First-principles data

HSE06+D3 predicts that AlF2Br (C2/m, #12) has a mean distance between the F site and its first-shell neighbors of 1.748 Å.

hybrid DFT (HSE06) gives Li2CrF4 (lithium chromium fluoride) (C2/m, #12) a mean distance between the F site and its first-shell neighbors of 2.144 Å.